DFT (PBEsol) gives Hf2ZrIr6Pt3 (space group C2/m) (+1.5% biaxial strain in the (001) plane, other dimensions held) a density of states within about 0.4 eV of the Fermi level of 0.549 states/eV per atom, an energy relative to the unstrained cell of 14.67 meV/atom and a mean in-plane stress, positive in tension of 9.782 GPa.